Computed values

PET-OMat-S (machine-learned potential) gives Pt5IrSi3 [Amm2] a min. optical phonon freq. at Γ (imag. as negative) of 43.52 cm-1.